{"formula": "HfZrCN", "sg": "P3m1", "xc": "vdW-DF-cx", "mean density of states in a window of roughly ±0.4 eV centred on EF [states/eV per atom]": 0.318}
{"formula": "c-BN", "case": "(110) face, slab thickness = 7.7 Å", "xc": "PW91", "remark": "doubtful: it includes the strain energy of another functional's geometry", "E_surf [J m⁻²]": 2.8}
{"formula": "Co3NiAg4Cu8", "sg": "P3m1", "xc": "EAM (force field)", "VRH shear modulus G [GPa]": 32.45, "modulus of elasticity (Hill average) [GPa]": 89.70, "c11 [GPa]": 164.4, "c12 [GPa]": 111.7, "c13 [GPa]": 90.86, "c33 [GPa]": 230.2}
{"formula": "SnHfO3", "sg": "R-3", "case": "sheet, 1 layer", "xc": "DFT (LDA)", "ionization potential (IP) [eV]": 5.5}
{"formula": "Ta2Mo2AsP3", "sg": "Cm", "case": "neutral Mo vacancy (site 1 of 2), 24-atom cell, from the pure elements", "xc": "DFT-PBEsol", "E_form [eV]": 2.5}
{"formula": "SbSeI", "sg": "Pnma", "xc": "r2SCAN+rVV10", "calculated largest spacing between adjacent energy levels near the Fermi level [eV]": 1.576, "calculated E_gap (HOMO-LUMO) [eV]": 1.576, "expt.": "optical gap 1.63 eV (optical absorption)"}
{"formula": "ordered W0.75Mo0.25SeTe", "sg": "P3m1", "case": "neutral antisite W on the Te sublattice (W_Te) (site 2 of 4), supercell size: 36 atoms", "xc": "rev-vdW-DF2", "largest local spin magnetic moment μ_spin [μ_B]": 0.034}
{"formula": "GeS2", "sg": "P42/nmc", "case": "two-dimensional crystal, 2 monolayers", "xc": "HSE06@PBE", "calculated band gap [eV]": 2.3, "expt.": "bulk GeS2 (amorphous): optical gap 3.07 eV"}
{"formula": "ScTaO4", "sg": "C2/m", "xc": "rSCAN", "hole conductivity effective mass (directional harmonic mean) [m0]": 7.044}
{"formula": "CGeSi14", "sg": "P-4m2", "case": "neutral Li interstitial defect (Li_i), supercell size: 32 atoms", "xc": "DFT-PBEsol", "calculated E_gap (HOMO-LUMO) [eV]": 0.000}
{"formula": "β-Ge3N4", "sg": "P63/m", "case": "neutral native N interstitial (N_i), in the germanium-rich limit, using a cell of 28 atoms", "xc": "DFT-PBEsol", "E_form [eV]": 4.3}
{"formula": "Rb2LiRhCl6", "sg": "P-3m1", "xc": "PBE0@PBE", "calculated smallest direct gap [eV]": 4.149}
{"formula": "CdZn2Se3", "sg": "P3m1", "xc": "RPBE", "calculated largest spacing between adjacent energy levels near the Fermi level [eV]": 0.958, "calculated E_gap (HOMO-LUMO) [eV]": 0.958}
{"formula": "BaBiO2Cl", "sg": "Cmcm", "case": "(100) face, slab thickness = 5.8 Å", "xc": "r2SCANh", "electron affinity (EA) [eV]": 3.1}
{"formula": "SiO2", "sg": "C2/c", "case": "N atom occupying an O lattice site (N_O) (site 3 of 3), 12.5% N-doped", "xc": "HSE06@PBE", "calculated largest spacing between adjacent energy levels near the Fermi level [eV]": 3.662, "calculated E_gap (HOMO-LUMO) [eV]": 2.454, "total magnetic moment per cell [μ_B]": 1, "largest local spin magnetic moment μ_spin [μ_B]": 0.280, "expt.": "undoped SiO2 (amorphous, fused silica): band gap 9.0 eV (298 K)"}
{"formula": "SnSi6Ge7", "sg": "Cm", "case": "neutral Ge interstitial, 42-atom cell", "xc": "DFT-PBE", "maximum host-atom displacement [Å]": 1.794}
{"formula": "ordered ZnTe0.25Se0.5S0.25", "sg": "P-42m", "xc": "GLLB-SC", "conduction-band effective mass [m0]": 0.14}
{"formula": "Al6As2PSb3", "sg": "Cm", "case": "(010) surface, 12.5 Å film", "xc": "DFT-PBE", "ionization potential (IP) [eV]": 5.0}
{"formula": "Ga3PAs2", "sg": "Imm2", "case": "Se atom occupying a P lattice site (Se_P), 1 of 5 replaced", "xc": "PET-OMAD-S (machine-learned potential)", "substitutional energy [eV]": -0.2}
{"formula": "zinc-blende HgSe", "sg": "F-43m", "case": "(110) surface, 10.9 Å film", "xc": "DFT-PBEsol", "ionization potential (IP) [eV]": 5.2, "expt.": "HgSe (F-43m): ionisation energy 5.8 eV (photoelectric threshold)"}
{"formula": "SnP", "sg": "I4mm", "case": "(100) surface, 9.5 Å film", "xc": "PW91", "mean density of states in a window of roughly ±0.2 eV centred on EF [states/eV per atom]": 0.628}
{"formula": "In2CS", "sg": "R3m", "case": "neutral S vacancy, 28-atom cell", "xc": "WC", "calculated largest spacing between adjacent energy levels near the Fermi level [eV]": 0.361, "calculated E_gap (HOMO-LUMO) [eV]": 0.361}
{"formula": "ScSbSeTe2", "case": "two-dimensional crystal", "xc": "DFT-HSE06", "remark": "doubtful: the step to a band edge, which was taken from another method's bands, may not hold here", "ionization potential (IP) [eV]": 4.5}
{"formula": "TiTaCo6", "sg": "P4/mmm", "case": "neutral H interstitial defect (H_i), relative to the pure elements, supercell of 32 atoms", "xc": "DFT (LDA)", "E_form [eV]": -0.8}